[LDA] cubic cesium thallium rhodium chloride (Cs2TlRhCl6) [Fm-3m, cubic]: ΔH_f = -1.49 eV atom⁻¹
[r2SCAN+SOC] Pb3Zn2S2Te3 [Imm2] (remark: doubtful: it includes the strain energy of another functional's geometry): ΔH_f = -0.36 eV atom⁻¹
[LDA] tetragonal ordered TiCo2Ga0.5Al0.5 [P4/mmm, tetragonal] (remark: doubtful: it includes the strain energy of another functional's geometry): ΔH_f = -0.54 eV atom⁻¹
[PET-OMat-S (machine-learned potential)] tetragonal yttrium cobalt antimonide (Y2Co5Sb2) [P4/mmm, tetragonal]: ΔH_f = -0.07 eV atom⁻¹